Calculated properties

PtLaSb (space group F$\bar{4}$3m) was studied in DFT-PBEsol, where its bulk modulus equals 97 GPa.

CuTa$_{8}$ (space group I4/mmm) was studied in PET-OMat-S (machine-learned potential), where its bulk modulus equals 185 GPa.

Within DFT-PBEsol, Mg$_{4}$CdS$_{2}$Te$_{3}$ (space group Cm) is found to have a bulk modulus of 44 GPa.

Within MACE-MPA-0 (machine-learned potential), AlIr$_{2}$HfY (space group I$\bar{4}$m2) is found to have a bulk modulus of 133 GPa.

Within DFT-PBEsol, In6P3As2Sb (space group Pmm2) is found to have a bulk modulus of 58 GPa.

Within PET-OMAD-S+D3(BJ) (machine-learned potential), CdZn$_{2}$Mg$_{2}$S$_{5}$ (space group Cm) is found to have a bulk modulus of 68 GPa.

Mo$_{4}$CrNb$_{3}$ (space group P4/mmm) was studied in PET-OMat-S (machine-learned potential), where its bulk modulus equals 222 GPa.

PbNiZr$_{2}$ (space group P2$_{1}$/m) was studied in DFT-PBEsol, where its bulk modulus equals 116 GPa.

Ga$_{2}$Ni$_{9}$Ge (space group P$\bar{3}$m1) was studied in DFT-PBEsol, where its bulk modulus equals 211 GPa.

CrSrF$_{6}$ (space group P312) was studied in PBEsol+U, where its bulk modulus equals 36 GPa.

In2Te5 (space group I4/m) was studied in DFT-PBEsol, where its bulk modulus equals 20 GPa.

half-Heusler CoTiAs (space group F$\bar{4}$3m) was studied in DFT-PBEsol, where its bulk modulus equals 180 GPa.

V4WC4 (space group I4/m) was studied in PET-OMAD-S (machine-learned potential), where its bulk modulus equals 260 GPa.

MgSr$_{4}$AsP$_{7}$ (space group Cm) was studied in DFT-PBEsol, where its bulk modulus equals 50 GPa.

Within DFT-PBEsol, Ni2AgZn (space group P4/mmm) is found to have a bulk modulus of 166 GPa.

InCuAuHf (space group F$\bar{4}$3m) was studied in PET-OMat-S (machine-learned potential), where its bulk modulus equals 123 GPa.

Within DFT-PBEsol, Ta5Al (space group Cmmm) is found to have a bulk modulus of 192 GPa.

RuSi$_{2}$Al$_{6}$ (space group P$\bar{6}$2m) was studied in DFT-PBEsol, where its bulk modulus equals 107 GPa.

Within DFT-PBEsol, Sc$_{6}$N$_{3}$S$_{2}$O (space group C2/m) is found to have a bulk modulus of 159 GPa.

NbRh3Ga2 (space group P4/mmm) was studied in DFT-PBEsol, where its bulk modulus equals 229 GPa.

AlGa2B6 (space group R-3m) was studied in DFT-HSE06, where its bulk modulus equals 175 GPa.

Within DFT-PBEsol, Mg4Co (space group I4/m) is found to have a bulk modulus of 50 GPa.

Within DFT (LDA), SnIn$_{2}$S (space group R$\bar{3}$m) is found to have a bulk modulus of 56 GPa.

Within PET-MAD-S 1.6 (machine-learned potential), TaZr$_{4}$HfN$_{6}$ (space group P3m1) is found to have a bulk modulus of 230 GPa.